Calculated properties

Calculations on Ni3Sb (Pmmn) with vdW-DF2 yield an electronic DOS in a window of about ±0.2 eV centered on the Fermi energy of 0.780 states/eV per atom.
Calculations on Mg (R-3m, No. 166) with PBE yield an electronic DOS in a window of about ±0.2 eV centered on the Fermi energy of 0.394 states/eV per atom.